With rev-vdW-DF2, we obtain for gaseous Al2(NEt2)2H4 (from the crystal with space group P21/c, 2 formula units per primitive cell) a minimum harmonic wave number of 8 cm-1.
Calculations on gaseous Al(hfac)3 (from the crystal with space group P21/c, 4 formula units per primitive cell, hypothetical packing copied from the Cr analogue) with rev-vdW-DF2 yield a minimum harmonic wave number of 5 cm-1.
With rev-vdW-DF2, we obtain for gaseous AgC17H34O2P, the monomer of Ag2(thd)2(PEt3)2 (from the crystal with space group P-1, 2 formula units per primitive cell) a minimum harmonic wave number of 9 cm-1.
Calculations on gaseous InAsC12H28, the monomer of In2(C8H18As)2(Et)4 (C8H18As has SMILES CC(C)(C)[As-]C(C)(C)C) (from the crystal with space group P2/c, 2 formula units per primitive cell) with rev-vdW-DF2 yield a minimum harmonic wave number of 18 cm-1.
With rev-vdW-DF2, we obtain for gaseous Pb(C9H10NS2)2 (C9H10NS2 has SMILES CN(Cc1ccccc1)C(=S)[S-]) (from the crystal with space group P2/c, 2 formula units per primitive cell) a minimum harmonic wave number of 20 cm-1.